Simulation summary

Calculations on Al₂Ti₃Zn (space group P4/mmm) with DFT (LDA) yield a mean density of states in a window of roughly ±0.2 eV centred on E_F of 0.865 states/eV per atom.

Calculations on LaTi2Ga2 (space group I4/mmm) with MS-PBEl yield a mean density of states in a window of roughly ±0.2 eV centred on E_F of 0.819 states/eV per atom, a spin polarisation near the Fermi level of 12.12 % and a maximum site-projected spin moment of 0.878 μB.

Calculations on C₃TiW₂ (space group I4/mmm) with vdW-DF2 yield a mean density of states in a window of roughly ±0.2 eV centred on E_F of 0.450 states/eV per atom.

Calculations on AlFe₂Mn (space group Fm3̄m) with LAK (remark: not the ground state) yield a mean density of states in a window of roughly ±0.2 eV centred on E_F of 1.067 states/eV per atom, an avg. Fermi velocity v_F of 2.705 10⁵ m/s, a spin polarisation near the Fermi level of -68.47 % and a maximum site-projected spin moment of 3.359 μB.

Calculations on AgHf₂Pd (space group P4/mmm) with LDA+U (remark: doubtful) yield a mean density of states in a window of roughly ±0.2 eV centred on E_F of 1.023 states/eV per atom and an avg. Fermi velocity v_F of 3.379 10⁵ m/s.

Calculations on AgAu₂InSn₂ (space group R3m) with AM05 yield a mean density of states in a window of roughly ±0.2 eV centred on E_F of 0.323 states/eV per atom.

With DFT-PBEsol, we obtain for FeGa (space group Pm-3m) (on the lattice of FeAl) a mean density of states in a window of roughly ±0.2 eV centred on E_F of 1.147 states/eV per atom, an avg. Fermi velocity v_F of 2.837 10⁵ m/s, a spin polarisation near the Fermi level of -72.63 % and a maximum site-projected spin moment of 0.706 μB.

With r2SCAN+rVV10, we obtain for dinickel germanide (space group P6₃/mmc) (+1% biaxial strain in the (11-20) plane) a mean density of states in a window of roughly ±0.2 eV centred on E_F of 0.587 states/eV per atom, an E(ε) − E(0) of 1.833 meV per atom and an average in-plane stress (σ_xx + σ_yy)/2 (tensile > 0) of 2.322 GPa.

With DFT-PBEsol, we obtain for MoSiZr (space group Fmmm) a mean density of states in a window of roughly ±0.2 eV centred on E_F of 0.730 states/eV per atom, a Hill shear modulus of 107.5 GPa, a Hill Young's modulus E_H of 268.9 GPa, a ħω_p (directional average) of 3.603 eV, a (ρλ)_avg over directions of 14.07 10⁻¹⁶ Ω m² and an isotropic Poisson ratio (VRH) of 0.251.

Calculations on TiSi2-type titanium digermanide with DFT-PBEsol yield a mean density of states in a window of roughly ±0.2 eV centred on E_F of 0.362 states/eV per atom.

Calculations on TaFeRh2 (space group P4/mmm) (on the lattice of TaRuRh2) with DFT-HSE06 yield a mean density of states in a window of roughly ±0.2 eV centred on E_F of 0.256 states/eV per atom, a spin polarisation near the Fermi level of -56.46 % and a maximum site-projected spin moment of 3.159 μB.

With WC, we obtain for CdZnOS (space group P4/nmm) a mean density of states in a window of roughly ±0.2 eV centred on E_F of 0.219 states/eV per atom.

With SOGGA, we obtain for RuTiW₂ (space group Immm) a mean density of states in a window of roughly ±0.2 eV centred on E_F of 0.595 states/eV per atom and an avg. Fermi velocity v_F of 5.324 10⁵ m/s.

With DFT (LDA), we obtain for AgCu2GaS4 (space group I-42m) a mean density of states in a window of roughly ±0.2 eV centred on E_F of 0.670 states/eV per atom.

With DFT-r2SCAN, we obtain for CoSiZn (space group P2₁/m) (on the lattice of CoAlSi) a mean density of states in a window of roughly ±0.2 eV centred on E_F of 0.409 states/eV per atom.

Calculations on dicobalt nitride (space group Pnnm) with DFT (LDA) yield a mean density of states in a window of roughly ±0.2 eV centred on E_F of 0.875 states/eV per atom.

With DFT-r2SCAN, we obtain for AsBiSb₂Sc₄ (space group P2/m) (-3.6% biaxial strain in the (001) plane, other dimensions held) a mean density of states in a window of roughly ±0.2 eV centred on E_F of 0.155 states/eV per atom, an E(ε) − E(0) of 35.36 meV per atom and an average in-plane stress (σ_xx + σ_yy)/2 (tensile > 0) of -6.904 GPa.

With LDA (VWN), we obtain for titanium ditelluride (space group P6₃mc) (+3% biaxial strain in the (0001) plane) a mean density of states in a window of roughly ±0.2 eV centred on E_F of 0.568 states/eV per atom.

With DFT-HSE06, we obtain for In₂S₂SnTe₂ (space group R3m) a mean density of states in a window of roughly ±0.2 eV centred on E_F of 0.225 states/eV per atom.

With MS-B86bl, we obtain for D03 Mg₃Y (remark: doubtful: the k-mesh, or the interpolation on it, may be too coarse) a mean density of states in a window of roughly ±0.2 eV centred on E_F of 0.453 states/eV per atom and an avg. Fermi velocity v_F of 6.594 10⁵ m/s.

Calculations on Cu₃Ti₄W (space group P4/mmm) with PBEsol+SOC yield a mean density of states in a window of roughly ±0.2 eV centred on E_F of 1.004 states/eV per atom, a maximum site-projected spin moment of 0.598 μB and a maximum on-site orbital magnetic moment (absolute value) of 0.006 μB.

Calculations on InPt₃ (space group Cmmm) with HISS yield a mean density of states in a window of roughly ±0.2 eV centred on E_F of 0.336 states/eV per atom and an avg. Fermi velocity v_F of 6.426 10⁵ m/s.

Calculations on Au₅PSi (space group P4/mmm) with HSE12 yield a mean density of states in a window of roughly ±0.2 eV centred on E_F of 0.219 states/eV per atom.

Calculations on Li₅Pd (space group P6̄2m) with optB88-vdW yield a mean density of states in a window of roughly ±0.2 eV centred on E_F of 0.340 states/eV per atom.